Formula, Space group, Functional, Remark, Energy of mixing from GaAlN2 and ScAlN2 in the R3m structure [meV/atom]
monoclinic ScGa2Al3N6, Cm, PBE0, doubtful: it includes the strain energy of another functional's geometry, 12.39